First-principles data

Task: estimate the optPBE-vdW result for Ni2Co7 (space group #71).
Answer: DOS within ~0.2 eV of EF 1.122 states/eV per atom, spin polarisation near the Fermi level -73.83 % and maximum local spin moment 1.652 μB

Q: What does PET-OMat-S (machine-learned potential) give for Cu2MnF6 (space group #12) (remark: without LO-TO splitting)?
A: The highest optical phonon frequency at Γ is 434 cm^-1.

Task: estimate the GGA-PBEsol result for RbTe (space group #55) (uniaxial strain ε = +0.8% along [100]) (remark: doubtful).
Answer: electron band mass 0.75 m₀

Task: estimate the LAK result for Co2Ge3 (space group #15).
Answer: DOS within ~0.2 eV of EF 0.351 states/eV per atom